In2ScN3 (P3m1, trigonal); PET-OMat-S (machine-learned potential); cell volume per atom: 15.6 Å^3/atom